DFT results

When Nb substituting for Bi in tetragonal scheelite BiVO4 (I41/a) (1 in 4) is calculated with RS-DDH, the computed E_LUMO − E_HOMO is 1.307 eV, the net spin magnetization integrated over the cell is 2 μB and the maximum site-projected spin moment is 0.760 μB.
We ran HSE12s on ZrScCo4Al2 (P4/mmm) (remark: doubtful: the reference from which the result counts may be unsound) and found that its E_mix (ref. ZrCo2Al and ScCo2Al, both Pm-3m) is -267.9 meV atom⁻¹.
We ran MS-B86bl on a (110) slab of BaGa2Al4 (≈9-Å-thick layer with the outermost Ga substituted by Ge, indices in the ordered crystal's lattice basis) (remark: doubtful) and found that its N(E) within ~0.2 eV of EF is 0.242 states/eV per atom.
When a neutral As vacancy in TeAsI (C2/m) (calculated in a cell of 36 atoms) is calculated with HSE06+SOC (remark: doubtful: the moment doesn't fit the electron count, so bands are partly filled on this k-mesh), the computed largest Eg near the Fermi energy is 0.537 eV, the net spin magnetization integrated over the cell is 0.812 μB, the maximum site-projected spin moment is 0.363 μB and the largest absolute orbital contribution to an atom's magnetic moment is 0.026 μB.